A Ni dopant on an Al site in cubic Al4Sb3As (P-43m) (alloy with ordered site occupancies) was studied in DD-RSH-CAM, where its distance between Ni and its nearest neighbor As in the 0 charge state equals 2.49 angstrom, its distance of the Ni atom from the lattice site, charge 0 equals 0.16 angstrom, its distance between Ni and its nearest neighbor As in the -1 charge state equals 2.50 angstrom and its distance of the Ni atom from the lattice site, charge -1 equals 0.13 angstrom.